Simulation summary

crystal & case & method & remark & result \\
\hline
α-cristobalite SiO$_{2}$(101) slab with 4.9 single Si–OH groups per square nanometer of surface & reaction O-H* + Ta(NtBu)(NEtMe)3 → O-Ta(NtBu)(NEtMe)2* + HNEtMe (first ligand exchange), 1.63 nm² supercell & HSE06-D3(BJ)//r2SCAN+rVV10 with a ωB97M-V cluster correction & r2SCAN+rVV10 missed its lab check on barriers; no saddle was found; the barrier from the intact adsorbed state is unknown & overall barrier E$_{b}$ (biggest climb from any state to a downstream state, up to and including desorption) 0.48 eV \\
inward diffusion of N at the Mo(100) surface & the most weakly bound atom of an adsorbed layer of 10.1 N atoms/nm² (8 per cell), with the others left on the surface, from its most stable site up to 2.15 Å deep to that 2.15 to 4.3 Å deep & r2SCAN+rVV10 on rescaled rev-vdW-DF2 geometries & not checked against measurements & overall energy barrier without zero-point correction 2.04 eV \\